Calculated properties

(CH3)3CNH ligand loss from Mo((CH3)3CNH)(NH)* to give Mo(NH)* and (CH3)3CNH* on the Mo/N-terminated β-Mo2N(001) surface by rev-vdW-DF2 (remark: this method missed its lab check; no saddle was found on the path) => energy of the proposed path's top above the adsorbed reactant 1.18 eV
the reaction SiBr2CH3* → SiBrCH3* + Br* on Si-terminated C49-TiSi2(021) (axes a < c < b) by r2SCAN+rVV10//rev-vdW-DF2 (remark: the same calculation in rev-vdW-DF2 missed its lab check; no saddle, as the path falls straight to the products) => energy of the proposed path's top above the adsorbed reactant 0.45 eV
the reaction Co(CO)3* → Co(CO)2* + CO* on Si-terminated CoSi2(111) by r2SCAN+rVV10//rev-vdW-DF2 (remark: the same calculation in rev-vdW-DF2 missed its lab check; no saddle, as the path falls straight to the products) => energy of the proposed path's top above the adsorbed reactant 0.02 eV
dissociation of adsorbed Al(CH3CH(CH2)CH3)2I into adsorbed Al(CH3CH(CH2)CH3)I and CH3CH(CH2)CH3 on Al-terminated Al3Ti(110) by optB88-vdW//rev-vdW-DF2 (remark: the same calculation in rev-vdW-DF2 missed its lab check; no saddle, as the path falls straight to the products; the top lies below the separated reactants or products) => energy of the proposed path's top above the adsorbed reactant -0.08 eV, energy of the proposed path's top relative to the gas-phase reactant -1.58 eV
the reaction Ru(cyclo[CCHCHCHCHCH])* → Ru* + cyclo[CCHCHCHCHCH]* on Ru(10-15) by optB88-vdW//rev-vdW-DF2 (remark: the same calculation in rev-vdW-DF2 missed its lab check; no saddle, and the path may rise further) => energy of the proposed path's top above the adsorbed reactant 0.30 eV
reaction Al(CH3CH(CH2)CH3)(CH2CHCH2)* → Al(CH3CH(CH2)CH3)* + CH2CHCH2* on Al/Ni-terminated NiAl(110) by RPBE//rev-vdW-DF2 (remark: no saddle was found on the path) => energy of the proposed path's top above the adsorbed reactant 0.38 eV
Si2H6* ⟶ SiH3SiH2* + H* at the Si-terminated (011) facet of RhSi (MnP structure type, lattice constants b < a < c) by optB88-vdW//rev-vdW-DF2 (remark: the same calculation in rev-vdW-DF2 missed its lab check; no saddle, as the path falls straight to the products) => energy of the proposed path's top above the adsorbed reactant 0.05 eV, energy of the proposed path's top relative to the gas-phase reactant -0.69 eV
Mo–ring bond cleavage in adsorbed Mo(cyclo[CCHCHCHCHCH]) on Mo(111), giving Mo* and cyclo[CCHCHCHCHCH]* by rev-vdW-DF2 (remark: this method missed its lab check; no saddle was found on the path) => energy of the proposed path's top above the adsorbed reactant 1.13 eV